First-principles data

crystal	system	functional	remark	activation energy from the adsorbed reactant [eV]
the reaction HCOOH* → CHOH* + O* on Ru(0001) precovered with 1.9 chd per nm²	1.59 nm² cell, chd: 1,3-cyclohexadiene	r2SCAN+rVV10//rev-vdW-DF2	the same calculation in rev-vdW-DF2 missed its lab check on clean surfaces' barriers	0.60